DFT results

Ti₃C₂N (P3̄m1) | r2SCAN meta-GGA | enthalpy of formation: -1.34 eV per atom
AlGeS (R3̄m) | r2SCAN meta-GGA | magnetic moment per atom: 0.00 μB per atom
KZn(CO₃)F (P6̄c2) | TASK | calculated direct–fundamental bandgap difference (TASK): 0.00 eV
zinc-blende GaSb | GW (G0W0@r2SCAN) | calculated E_gap: 0.92 eV; vs experiment: band gap = 0.72 eV (sphalerite)